LuTiSbO6 [P312, No. 149] was studied in DFT-PBEsol, where its formation energy equals -2.63 eV per atom.

Within DFT-r2SCAN, ScTiNi2 [P4/mmm, No. 123] is found to have a volume of 14.6 Å³ per atom.

Within SevenNet-0 (machine-learned potential), KTiF2BrCl [I4/mmm, No. 139] is found to have a transverse speed of sound in a polycrystal of 2.458 km/s and an elastic Debye temperature of 289.2 K.

Within PET-OMat-S (machine-learned potential), BaCu2 [P6/mmm, No. 191] is found to have an elastic constant C44 of 21.29 GPa, a Poisson's ratio (Hill average) of 0.314, a longitudinal speed of sound in a polycrystal of 3.319 km/s, a transverse speed of sound in a polycrystal of 1.727 km/s and an elastic Debye temperature of 197.4 K.

Within r²SCAN+D4, CaCdOS [P63mc] (on the lattice of CaCdOSe) is found to have a lowest optical phonon at the zone centre (negative if imaginary) of 48.26 cm⁻¹, a mean electronic relative permittivity of 4.545, a long-wavelength refractive index (mean over directions) of 2.132 and a birefringence (extraordinary less ordinary index) of -0.058.

Within DFT-PBEsol, CaAs2O6 [C2/m, No. 12] is found to have a formation energy of -1.68 eV per atom.

NbAsP [P4/nmm, No. 129] was studied in DFT-PBEsol, where its density of states within about 0.2 eV of the Fermi level equals 0.411 states/eV per atom, its shear modulus (Hill average) equals 71.09 GPa, its Young's modulus (Hill average) equals 184.8 GPa, its elastic constant C11 equals 198.6 GPa, its elastic constant C12 equals 132.4 GPa and its elastic constant C13 equals 109.0 GPa.

Within DFT-PBEsol, Heusler MgNi2In is found to have a formation energy of -0.20 eV per atom.

Ag2CdSnSeSTe2 [Cm, No. 8] was studied in DFT-r2SCAN, where its volume equals 29.9 Å³ per atom.

Within r²SCAN-L, cubic MgTi2O4 (uniaxial strain ε = +2% along [001]) is found to have a density of states within about 0.4 eV of the Fermi level of 0.628 states/eV per atom, an energy relative to the unstrained cell of 1.821 meV/atom and a uniaxial stress, positive in tension of 2.997 GPa.

Within DFT-PBEsol, YHfCu [P4/nmm, No. 129] is found to have a formation energy of -0.09 eV per atom.

Zr2TaSn [Cmcm] was studied in DFT-r2SCAN, where its density equals 9.526 g/cm³, its mean distance to the nearest neighbour equals 2.930 Å, its lattice constant a equals 6.643 Å, its lattice constant b equals 10.12 Å, its lattice constant c equals 5.000 Å and its mean distance from the Zr site to its 12 nearest neighbours equals 3.121 Å.